Calculated properties

Compound & System & Method & Remark & Highest phonon wavenumber at q = 0 (without LO–TO splitting) [1/cm] \\
\hline
WS2 & sheet & DFT-PBEsol & without LO-TO splitting & 438 \\